Calculated properties

Zn(0001) on WSi2(101); r2SCAN+rVV10; work of separation: 1.60 J/m²; work of adhesion (at most twice the metal's surface energy): 1.15 J/m²; contact angle: 0 degrees; spacing: 1.84 Å
I4/mmm TiH2(101) on Fm-3m YSb(100); r2SCAN+rVV10; work of separation: 1.09 J/m²; shortest distance across: 2.22 Å; contact potential: 0.20 eV
zircon-type NbBO4(110)/cubic GeTe(100) stack; r2SCAN+rVV10; work of separation: 0.19 J/m²; shortest distance across: 1.93 Å; interface dipole: 1.07 eV
tetragonal AgGaSe2(103)/tetragonal AgInSe2(103) stack; r2SCAN+rVV10; work of separation: 1.21 J/m²; shortest distance across: 2.41 Å; interface dipole: -0.30 eV
tetragonal AlGaAs2(100) [zincblende (110)]/tetragonal BaTiO3(110) stack; r2SCAN+rVV10; work of separation: 1.69 J/m²; shortest distance across: 1.80 Å; interface dipole: 1.75 eV
zircon-type YVO4(100)/hexagonal SrCuAs(0001) stack; r2SCAN+rVV10; work of separation: 0.92 J/m²; shortest distance across: 2.48 Å; interface dipole: 2.38 eV
cubic Ba2MgWO6(100)/tetragonal ZrO2(001) stack; r2SCAN+rVV10; work of separation: 1.35 J/m²; shortest distance across: 1.95 Å; interface dipole: -0.78 eV
orthorhombic BaZnF4(110)/monoclinic Nb2O5(100) stack; r2SCAN+rVV10; work of separation: 1.03 J/m²; shortest distance across: 1.97 Å; interface dipole: -0.86 eV